Task: estimate the PET-MAD-S 1.6 (machine-learned potential) result for Hf2Zr2CN3 in No. 166.
Answer: min. optical phonon freq. at Γ (imag. as negative) 99.39 cm⁻¹

Task: estimate the PBEsol result for ordered In0.5Al0.5N in No. 156 (biaxial ε∥ = +2%, (11-20) plane).
Answer: min. optical phonon freq. at Γ (imag. as negative) 141.8 cm⁻¹

Task: estimate the PET-OMat-S (machine-learned potential) result for the cobalt ruthenium oxide CoRu2O4 in No. 227.
Answer: min. optical phonon freq. at Γ (imag. as negative) -137.9 cm⁻¹

Q: What does PBEsol give for CuAu-I-type GaSb0.5As0.5 (biaxial ε∥ = +0.8%, (100) plane)?
A: The min. optical phonon freq. at Γ (imag. as negative) is 60.02 cm⁻¹.

Q: What does PBEsol give for the indium scandium oxide InScO3 in No. 194 (at 3 GPa)?
A: The min. optical phonon freq. at Γ (imag. as negative) is 69.32 cm⁻¹.

Task: estimate the LDA result for InB2N2P in No. 8.
Answer: min. optical phonon freq. at Γ (imag. as negative) -73.42 cm⁻¹

Q: What does PET-OMat-S (machine-learned potential) give for the aluminum niobium arsenide Al3Nb3As8 in No. 174?
A: The min. optical phonon freq. at Γ (imag. as negative) is -119.9 cm⁻¹.

Q: What does PET-MAD-S 1.6 (machine-learned potential) give for SnGeO4 in Cmmm (+1% biaxial strain in the (001) plane, other dimensions held)?
A: The min. optical phonon freq. at Γ (imag. as negative) is 146.0 cm⁻¹.

Q: What does PBE give for the vanadium tungsten nitride VWN2 in No. 164?
A: The min. optical phonon freq. at Γ (imag. as negative) is 201.8 cm⁻¹.

Task: estimate the MACE-MPA-0 (machine-learned potential) result for the lead molybdenum oxide Pb3Mo2O7 in No. 139.
Answer: min. optical phonon freq. at Γ (imag. as negative) -81.92 cm⁻¹

Q: What does PET-OMAD-S (machine-learned potential) give for Pt2Si in I4/mmm (-1% biaxial strain in the (001) plane)?
A: The min. optical phonon freq. at Γ (imag. as negative) is 148.8 cm⁻¹.

Q: What does PBE give for InBC in No. 187?
A: The min. optical phonon freq. at Γ (imag. as negative) is -114.2 cm⁻¹.

Task: estimate the PBEsol result for ZrCd2 intermetallic in No. 139 (biaxial ε∥ = +3%, (001) plane).
Answer: min. optical phonon freq. at Γ (imag. as negative) 100.2 cm⁻¹

Task: estimate the PBEsol result for Hf2Ag intermetallic in No. 139.
Answer: min. optical phonon freq. at Γ (imag. as negative) 109.2 cm⁻¹

Q: What does PBE give for ordered Pb2AlTa0.5Nb0.5O6 in No. 139?
A: The min. optical phonon freq. at Γ (imag. as negative) is -69.21 cm⁻¹.

Task: estimate the MACE-MPA-0 (machine-learned potential) result for ordered CaHf0.5Zr0.5O3 in No. 123.
Answer: min. optical phonon freq. at Γ (imag. as negative) -158.6 cm⁻¹

Q: What does PBEsol give for the sodium cadmium antimonide NaCdSb in No. 62 (biaxial ε∥ = +0.8%, (001) plane)?
A: The min. optical phonon freq. at Γ (imag. as negative) is 33.32 cm⁻¹.

Q: What does PBEsol give for the hafnium oxide HfO2 in No. 137 (biaxial ε∥ = -2%, (001) plane)?
A: The min. optical phonon freq. at Γ (imag. as negative) is 113.8 cm⁻¹ and the average electronic part of the relative permittivity is 5.129.
When unstrained HfO2 (phase not stated) is measured, the electronic permittivity is 4 (from refractive index squared).

Task: estimate the MACE-MPA-0 (machine-learned potential) result for AgSn intermetallic in No. 187 (using the AgAl cell parameters).
Answer: min. optical phonon freq. at Γ (imag. as negative) 98.16 cm⁻¹

Task: estimate the PBE result for LaCuOS in No. 129 (biaxial ε∥ = +1.5%, (110) plane).
Answer: min. optical phonon freq. at Γ (imag. as negative) 52.40 cm⁻¹, average electronic part of the relative permittivity 7.338 and isotropically averaged refractive index n(λ → ∞) 2.709

Task: estimate the PBE result for YLaAl2O6 in P-3m1.
Answer: min. optical phonon freq. at Γ (imag. as negative) 99.13 cm⁻¹

Task: estimate the PBE result for TaTe4 in P4/mcc (-1.2% biaxial strain in the (001) plane).
Answer: min. optical phonon freq. at Γ (imag. as negative) 56.24 cm⁻¹

Q: What does PBE+D3(BJ) give for the tin zinc oxide SnZnO2 in No. 99?
A: The min. optical phonon freq. at Γ (imag. as negative) is 154.8 cm⁻¹.

Q: What does PET-OMat-S (machine-learned potential) give for K2PtSeS in No. 47 (biaxial ε∥ = -2.4%, (001) plane)?
A: The min. optical phonon freq. at Γ (imag. as negative) is 32.69 cm⁻¹.